Simulation summary

## O vacancy near the a-Al2O3/ZnO(11-20) interface, distance to interface 1 = 5.3 Å, in a-Al2O3, Al coordination number 3
HSE results
remark: one site in one model; one charge is only metastable; includes a wider rearrangement of the stack; not converged with the cell's size; a lower structure may be missing; this method missed its lab check; includes rebonding
vertical level above valence band of ZnO (charge +1 to +2): 1.31 eV
relaxation energy after the vertical transition (charge +1 to +2): 3.18 eV
mass-weighted displacement ΔQ between the charge states (+2/+1): 13.8 amu^½ Å